First-principles data

| Crystal | Space group | System | Method | Work function φ [eV] |
|---|---|---|---|---|
| Ca3Al2Si2(001) surface | Immm | - | r2SCAN meta-GGA | 2.1 |
| Ba3FeNb2O9(001) surface | P-3m1 | - | r2SCAN meta-GGA | 2.3 |
| La2GaTe | Cmcm | (010) surface | r2SCAN+rVV10 | 3.6 |
| La5Ni2Al3 | Cmcm | (010) surface, no spin | r2SCAN meta-GGA | 2.6 |
| SrIn3(10-11) surface | P63/mmc | - | r2SCAN meta-GGA | 3.7 |
| ZrCu2P2 | P-3m1 | (10-13) surface | r2SCAN meta-GGA | 4.4 |
| MnFeGa(11-20) surface | P63/mmc | - | r2SCAN meta-GGA | 4.7 |
| Mg16TiAl12(100) surface | I-43m | - | r2SCAN meta-GGA | 4.0 |
| Hf4TaN4(310) surface | I4/m | - | r2SCAN meta-GGA | 2.7 |
| MoAl2(011) surface | Fddd | - | r2SCAN meta-GGA | 4.7 |
| Fe4Ir(101) surface | I4/m | - | r2SCAN meta-GGA | 4.2 |
| BaRuGa3(310) surface | Pm-3m | - | GGA-PBEsol | 3.6 |